[PBE+D3(BJ)] HfTaSe4 (P2/m): lattice constant a = 6.089 Å, lattice constant b = 3.562 Å, lattice constant c = 6.192 Å, density = 8.350 g/cm³, mean distance to the nearest neighbour = 2.613 Å, β of the conventional cell = 90.09 °
[r2SCAN+D3(BJ)] GaAl2P2As (Imm2), (010)-oriented surface, 5.9 Å slab: calculated smallest direct gap = 0.882 eV